We ran B3LYP on cubic strontium titanium oxide (Pm3̄m) and found that its computed minimum vertical band gap is 4.038 eV. As measured, SrTiO3 (Pm-3m) has a smallest direct gap of 3.74 eV (photoelectrolysis quantum efficiency).